{"compound": "ordered Hf₀.₅Zr₀.₅O₂", "space_group": "Pc", "system": "Y(Hf)-La(Hf) associate, polar orthorhombic phase, Hf and Zr in alternate (001) planes, charge -1, spin 1/2, about C1 symmetry, nucleus: O with 1 Zr at 2.07 Å, 1 O at 2.13 Å, 1 Y at 2.22 Å and 1 La at 2.29 Å, with the most spin", "method": "DD-PBE0 on HSE06 geometries", "remark": "this charge is never the stable one", "isotropic ¹⁷O hyperfine coupling a [MHz]": -53.4, "axial ¹⁷O hyperfine coupling b (A∥ = a + 2b) [MHz]": -86.9, "quadrupole coupling eQVzz/h of ¹⁷O [MHz]": -9.40, "net spin on the atom (in its Voronoi cell) [electrons]": 0.534}
{"compound": "gallium(III) arsenide (GaAs)", "system": "point defect Taᵢ, charge +1, spin 1, about C3v symmetry, nucleus: Ga with 4 As at 2.38 to 2.55 Å and 1 Ta at 2.69 Å, 2.69 Å from the atom with the most spin, mean of 3 alike", "method": "PBEsol on HSE06 geometries", "remark": "the isotropic part lacks core polarization", "isotropic ⁶⁹Ga hyperfine coupling a [MHz]": 2.43, "axial ⁶⁹Ga hyperfine coupling b (A∥ = a + 2b) [MHz]": 3.32}
{"compound": "reaction W((CH3)3CN)2(N(CH3)2)2(g) + 12 O2(g) → W(s) + 12 CO2(g) + 15 H2(g) + 2 N2(g)", "method": "rev-vdW-DF2", "remark": "this method missed its lab check, putting depositions too far uphill", "electronic reaction energy [eV]": -41.14, "reaction free energy with each gas at 1 bar (200 °C) [eV]": -52.99, "reaction free energy with each gas at 1 bar (300 °C) [eV]": -54.90, "reaction free energy with each gas at 1 bar (400 °C) [eV]": -56.84}
{"compound": "bilayer of HfSSe (S-Hf-Se from the bottom) on ZrS₂ in AbC AcB stacking", "system": "sites lettered from the bottom, anions in capitals, strained to a common lattice", "method": "optB86b-vdW", "remark": "not checked against measurements; sensitive to the choice of valence shells", "interlayer spacing between the facing atomic planes [Å]": 3.006}
{"compound": "Ga at the bcc Mo Σ3(110) twist grain boundary", "system": "one solute atom per 0.84 nm²", "method": "RPBE", "remark": "the same calculation in r2SCAN missed its lab check", "segregation energy from a substitutional site in bulk Mo (negative if bound) (most stable site) [eV]": -0.10}
{"compound": "clean (001)-oriented C54 TiSi₂ surface", "system": "C atom (in C9H24N3Ti; bonded to 3 H and N; C-N 1.47 Å; one of 2 alike) of reacted Ti(NEtMe)4 (split into C9H24N3Ti (on Si and Ti) and C3H8N (on Ti)), coverage 0.64 per nm²", "method": "RPBE ΔSCF on r2SCAN+rVV10 geometries", "remark": "not checked against measurements; the thin slab distorts; the surface is metastable, as it has a lower form; other products may be lower", "core-level C 1s binding-energy shift (relative to C bonded to 3 H and N in gaseous Ti(NEtMe)4, a mean over 4 such atoms, after adding the adsorbate-free surface's work function) [eV]": -1.57}
{"compound": "monoclinic hafnia", "space_group": "P2₁/c", "system": "Ta(Hf)-Sn(Hf) associate, net spin 0 μB at charge +1 and 1 μB at charge 0, in a metastable form at charge 0", "method": "HISS", "remark": "one charge is never the lowest (negative U); this method missed its lab check", "transition level above valence band (+1/0) [eV]": 5.15, "transition level below conduction band (+1/0) [eV]": 1.43}
{"compound": "oxygen vacancy with added hydrogen near the interface between SiO₂ and (001) silicon", "system": "5.3 Å into the amorphous SiO2 from interface 1", "method": "DFT-HSE06", "remark": "one site in one model", "net spin moment (charge state +1) [μB]": 0.00, "length of the H atom's shortest bond, to Si (charge state +1) [Å]": 1.620, "intrinsic atomic orbital (IAO) charge of the H atom (charge state +1) [e]": -0.25}